Calculated properties

When the (311) twin boundary in rutile SnO2 is calculated with DFT (r2SCAN), the radius of the largest empty sphere, measured to the nearest atom center is 2.08 Å.
When the Σ27 (552)[1-10] symmetric tilt grain boundary in CsCl-type RhAl is calculated with DFT (r2SCAN), the radius of the largest empty sphere, measured to the nearest atom center is 2.14 Å.
We ran DFT (r2SCAN) on the WC(213̄1) twin GB (WC prototype) and found that its radius of the largest empty sphere, measured to the nearest atom center is 2.11 Å.
When the Σ17(530)[001] symmetric tilt grain boundary of fcc rhodium is calculated with DFT (r2SCAN), the radius of the largest empty sphere, measured to the nearest atom center is 2.14 Å.
When a (121) twinning interface in monoclinic HfO₂ is calculated with DFT (r2SCAN), the radius of the largest empty sphere, measured to the nearest atom center is 2.24 Å.
When the asymmetric 45.0° grain boundary (4 -4 1)/(-1 -14 10) (Σ99) in fcc Cu is calculated with DFT (r2SCAN), the largest void radius, taken to atomic centers with no atomic radius subtracted is 2.02 Å.
We ran DFT (r2SCAN) on the 81-degree asymmetric boundary joining the (5̄ 3̄ 2̄) and (1 3̄ 6) faces of two MnP-type RhSi grains and found that its largest void radius, taken to atomic centers with no atomic radius subtracted is 2.39 Å.
We ran DFT (r2SCAN) on the Σ49 (9-14)[11-2] symmetric tilt grain boundary in fcc Al and found that its radius of the largest empty sphere, measured to the nearest atom center is 2.40 Å.
We ran DFT (r2SCAN) on the (102)[010] STGB in rutile TiO₂ (remark: may depend on the cell's size) and found that its radius of the largest empty sphere, measured to the nearest atom center is 1.94 Å.
When the Σ13 (320)[001] symmetric tilt grain boundary in rock-salt HfN is calculated with DFT (r2SCAN), the radius of the largest empty sphere, measured to the nearest atom center is 2.20 Å.
When the antiphase boundary on (1 1 0) with displacement vector 1/2[1 -1 0] in L12 Al3Li is calculated with DFT (r2SCAN), the largest void radius, taken to atomic centers with no atomic radius subtracted is 2.00 Å.
When the Σ13 (320)[001] symmetric tilt grain boundary in rock-salt ZrN is calculated with DFT (r2SCAN), the radius of the largest empty sphere, measured to the nearest atom center is 2.28 Å.
We ran DFT (r2SCAN) on [11̄00](336̄4) STGB of hcp Ru (remark: a lower structure may exist; may depend on the cell's size) and found that its radius of the largest empty sphere, measured to the nearest atom center is 2.12 Å.
When the Σ13 [001] STGB with a (510) boundary plane in FCC Ir is calculated with DFT (r2SCAN), the radius of the largest empty sphere, measured to the nearest atom center is 2.37 Å.
When [12̄10](101̄3) STGB of hcp Os is calculated with DFT (r2SCAN), the radius of the largest empty sphere, measured to the nearest atom center is 2.10 Å.
When the Σ57 (445)[1-10] symmetric tilt grain boundary in CsCl-type IrAl is calculated with DFT (r2SCAN), the radius of the largest empty sphere, measured to the nearest atom center is 2.17 Å.